DFT results

harmonic transition-state theory on RPBE//rev-vdW-DF2 run on decomposition of surface-bound CH3CH2I to surface-bound C2H5 and I on Ir(111) with 2.9 coadsorbed CH2CHCH2 per nm², 1.03 nm² surface supercell (remark: the program warned about an electronic state; the layer rearranges into a higher form than its reference, and a lower one may exist) finished: log10 of the backward rate constant in s⁻¹ (300 °C, per site at unit coverages) = 1.1
transition-state theory on r²SCAN+rVV10 run on isolated Ru adatom at the A-type step (square microfacet) of Os(0001) (remark: this method missed its lab check on barriers; the prefactor is assumed, and may be tenfold off) finished: rate per path of descending the step by exchange (25 °C) = 6e-07 s⁻¹, rate per path of descending the step by exchange (100 °C) = 0.0036 s⁻¹, rate per path of descending the step by exchange (250 °C) = 74 s⁻¹, rate per path of descending the step by exchange (400 °C) = 18000 s⁻¹
RPBE on rescaled rev-vdW-DF2 geometries run on substitutional Pt impurity at a lattice site 4.4 Å beneath the (10-11) surface of Ru (remark: the same calculation in rev-vdW-DF2 missed its lab check on pure metals) finished: substitution energy (Pt taken from solid Pt, Ru returned to solid Ru) = -0.02 eV
r²SCAN+rVV10 run on a 2-atom Zn cluster on monolayer 1T-HfS2, lowest flat-lying form finished: shortest Zn-Zn distance within the cluster = 2.50 Å, shortest distance to a surface S atom = 2.59 Å, net Bader charge on the cluster = 0.67 e, net Hirshfeld spin moment on the cluster = 0.0 μB, adhesion energy against the free cluster frozen in this shape (positive if bound) = 0.78 eV
r²SCAN run on amorphous In-Zn oxide (In:Zn = 2:1), In atom (bonded to 6 O; 3.34 Å from the defect) at interstitial H (charge -1; as H on metal; nearest metals In at 1.7 Å, Zn at 1.8 Å, In at 2.1 Å, In at 3.3 Å and In at 3.4 Å) (remark: such values missed their lab check, which had only other elements; a learned potential made the glass; usually not the lowest form at this charge) finished: quadrupole coupling C_Q of ¹¹⁵In = 161 MHz, field-gradient asymmetry η = 0.83
LAK on r²SCAN geometries run on amorphous indium-gallium oxide (1:2 In:Ga), Ga atom (bonded to 4 O; 3.31 Å from the defect) at interstitial H (charge -1; as H on metal; nearest metals In at 1.8 Å, In at 1.9 Å, Ga at 2.6 Å, Ga at 3.0 Å and Ga at 3.1 Å) (remark: such values missed their lab check; a learned potential made the glass; usually not the lowest form at this charge; includes a lasting rearrangement of the glass) finished: quadrupole coupling C_Q of ⁷¹Ga = 15.6 MHz
r²SCAN+rVV10 with HSE06 band edges run on trigonal Te (No. 152), interstitial manganese atom, Δμi = 0 for all elements, relative to the elemental phases (remark: an unsure finite-size correction; a lower state may be missing; not checked against measurements) finished: formation energy with Fermi level in mid gap = 0.11 eV, most stable charge with Fermi level in mid gap = 2 e
HSE06 run on A-La2O3, germanium-for-lanthanum substitution adjacent to a hafnium-for-lanthanum substitution, most stable geometry for each charge state (remark: not checked against measurements) finished: relaxation volume (charge +2, Fermi level at the valence band top) = -4.5 Å³, relaxation volume (charge +2, Fermi level at the conduction band bottom) = -2.9 Å³, slope of the formation energy with tensile biaxial strain in the (001) plane (charge +2, Fermi level at the valence band top) = 364 meV/%, slope of the formation energy with tensile strain under uniaxial stress along [100] (charge +2, Fermi level at the valence band top, minimum over orientations) = 60 meV/%, slope of the formation energy with tensile strain under uniaxial stress along [100] (charge +2, Fermi level at the valence band top, maximum over orientations) = 65 meV/%
PBEsol at r²SCAN's lattice run on cubic Sc2O3 (No. 206), nitrogen-for-oxygen substitution, charge +4, C1 symmetry, local vibrational mode: the highest of 2 (remark: its lab check passed, but had no case like this) finished: harmonic wavenumber = 1083 cm-1
PBEsol run on TiSi2 (titanium silicide) (No. 70), randomly distributed Nb_Ti substitutional defects, 2.9 defects per 100 lattice sites, i.e. 9% of the Ti sublattice finished: density = 4.31 g/cm³, volume change from the perfect crystal with as many sites (uncertain by 0.5 points or more) = 0.5 %
harmonic transition-state theory on r²SCAN+rVV10//rev-vdW-DF2 run on reaction SiCl3* → SiCl2* + Cl* on Ni-terminated δ-Ni2Si(100) (axes b < a < c) precovered with 13.4 Si per nm², 1.05 nm² surface supercell (remark: the same calculation in rev-vdW-DF2 missed its lab check on clean surfaces' barriers; the surface itself rearranges; the barrier may be too high, as the path starts above the reactants' lowest state; the saddle has no imaginary mode on a rigid slab) finished: log10 of the forward rate constant in s⁻¹ (200 °C) = 4.6, log10 of the forward rate constant in s⁻¹ (300 °C) = 6.0, log10 of the forward rate constant in s⁻¹ (400 °C) = 6.9
DD-r²SCAN run on ZnSe (zinc selenide), interstitial hydrogen atom, total spin moment of 1 μB in the 0 charge state and 0 μB in the -1 charge state (remark: one charge is never the lowest (negative U); one vibration describes it poorly; such barriers missed their lab check, and real ones can be far lower) finished: classical capture barrier from the configuration-coordinate curves (electron capture at charge 0) = 0.10 eV, Marcus capture barrier (electron capture at charge 0) = 0.05 eV, Marcus capture barrier (hole capture at charge -1) = 0.04 eV
HSE06 run on β-Si3N4, mercury-for-silicon substitution, charge -3, spin 1/2, about Cs symmetry, nucleus: N with 3 Si at 1.74 to 1.79 Å, 2.61 Å from the atom with the most spin (remark: this charge is never the stable one) finished: net p spin on the atom (in its PAW sphere) = 0.054 electrons
r²SCAN+rVV10//rev-vdW-DF2 run on the reaction SiH3Cl* → SiH2Cl* + H* on Si-terminated IrSi(011) (axes b < a < c) precovered with 5.1 F per nm², 1.57 nm² cell (remark: the same calculation in rev-vdW-DF2 missed its lab check on clean surfaces' barriers; any barrier to entering the layer is left out) finished: energy of the transition state relative to the gas-phase reactant = -0.64 eV
HSE06 run on zinc-blende GaAs (F-43m), Hf on Ga's site, charge 0, spin 1/2, about D2 symmetry, nucleus: As with 3 Ga at 2.45 to 2.46 Å and 1 Hf at 2.58 Å, 2.58 Å from the atom with the most spin, mean of 4 alike finished: quadrupole coupling eQVzz/h of ⁷⁵As = -107 MHz, field-gradient asymmetry η = 0.02, net spin on the atom (in its Voronoi cell) = 0.024 electrons, net s spin on the atom (in its PAW sphere) = -0.002 electrons, net p spin on the atom (in its PAW sphere) = -0.013 electrons, net d spin on the atom (in its PAW sphere) = 0.006 electrons
r²SCAN+rVV10 on rev-vdW-DF2 geometries run on bare rutile TiO2(110), ordered monolayer of the carboxylic acid C12H25NO2 (R-COOH → RCOO* + H*, R = 11-aminoundecyl, H* on a surface anion), 5.23 molecules per nm², 2 per cell (remark: this kind of calculation missed its lab check; sensitive to the slab's thickness; such changes were mostly too negative; not every molecule is bonded to the surface; protons moved, so the layer isn't quite the equation's product) finished: change in work function on coating (the step in the vacuum level, with no band bending) = -2.20 eV
HSE06 on r²SCAN geometries run on added Ta atom in a-SiO2, net charge +2, Fermi energy at midgap, cell average over ground-state sites (remark: not checked against measurements; a learned potential made the glass) finished: solution energy (against a free Ta atom) = -3.62 eV
LAK on r²SCAN geometries run on amorphous indium gallium zinc oxide with an atomic ratio of In:Ga:Zn = 2:3:1, O atom (bonded to 1 In and 2 Ga; to 2 In and 2 Ga without the defect; 2.82 Å from the defect) at an O vacancy holding two H (charge +2; as one H on metal and a hydroxyl; the missing O was bonded to 1 In and 2 Ga; nearest metals Ga at 1.8 Å, In at 2.2 Å, Ga at 2.5 Å, Ga at 3.4 Å and Ga at 3.8 Å) (remark: such values missed their lab check; a learned potential made the glass; the sign means little, as η is near 1) finished: quadrupole coupling C_Q of ¹⁷O = 4.99 MHz
r²SCAN+rVV10 run on isolated TiO2(101) slab of 6 cation layers cleaved from bulk anatase (I41/amd), unpassivated slab, 2×1 in-plane supercell, 1 Al in place of Ti and 1 H interstitial per 39 Å², dopants in the outermost cation plane (remark: not checked against measurements) finished: mean change on doping in the bond vectors of cation layer 1 (counted from the face near the dopants) = 0.12 Å, mean change on doping in the bond vectors of cation layer 2 (counted from the face near the dopants) = 0.05 Å, mean change on doping in the bond vectors of cation layer 3 (counted from the face near the dopants) = 0.02 Å, mean change on doping in the bond vectors of cation layer 4 (counted from the face near the dopants) = 0.01 Å, mean change on doping in the bond vectors of cation layer 5 (counted from the face near the dopants) = 0.01 Å, mean change on doping in the bond vectors of cation layer 6 (counted from the face near the dopants) = 0.00 Å
r²SCAN ΔSCF on r²SCAN+rVV10 geometries run on Si0.5Ge0.5(100)-(2×1), with one Cl on each dimer atom, Mg atom (in C5H5Mg; bonded to 5 C, and to 2 Cl of the surface) of reacted MgCp2 (turned into C10H10ClMg (with Cl from the slab, on Cl and Si)), coverage 0.82 per nm² (remark: not checked against measurements; one random arrangement of the alloy; other products may be lower) finished: core-level Mg 2p3/2 binding-energy shift (relative to Mg bonded to 10 C in gaseous MgCp2) = -0.38 eV, initial-state part of the Mg 2p3/2 shift (relative to Mg bonded to 10 C in gaseous MgCp2) = 0.96 eV, final-state (screening) part of the Mg 2p3/2 shift (relative to Mg bonded to 10 C in gaseous MgCp2) = -1.34 eV
r²SCAN run on amorphous gallium-zinc oxide (1:2 Ga:Zn), Zn atom (bonded to 4 O at 1.91 to 2.03 Å), melt-quench model no. 4, without defects (remark: such values missed their lab check; a learned potential made the glass) finished: quadrupole coupling C_Q of ⁶⁷Zn = -21.4 MHz, field-gradient asymmetry η = 0.10
rev-vdW-DF2 run on reaction Co(tmeda)Cl2(g) + 4/21 O3(g) → Co(s) + 6/7 tmeda(g) + 2/7 HCN(g) + 4/7 CO(g) + 2 HCl(g), tmeda: tetramethylethylenediamine (remark: this method missed its lab check, putting depositions too far uphill) finished: electronic reaction energy = 0.63 eV, reaction free energy with each gas at 1 bar (200 °C) = -1.43 eV, reaction free energy with each gas at 1 bar (300 °C) = -1.79 eV, reaction free energy with each gas at 1 bar (400 °C) = -2.16 eV
r²SCAN+rVV10 run on α-cristobalite SiO2(101) at a coverage of 4.9 NH2 nm⁻², band of the Si-N stretch of NH2 bonded to Si (mixed with the motion of the slab's own bonds; 4 modes per cell) at the reacting site after the step N-H* + HfCl4 → N-HfCl3* + HCl, 1.6 nm² supercell (remark: not checked against measurements; one of several forms of this termination; the product may have lower forms) finished: infrared intensity (per cell, field normal to the surface) = 61 km/mol
optB86b-vdW on r²SCAN geometries run on HfB2 (hafnium boride) (No. 191), Ir_i migration (remark: not checked against measurements; may not be converged with the cell's size) finished: solution energy at the highest saddle (against bulk Ir) = 12.46 eV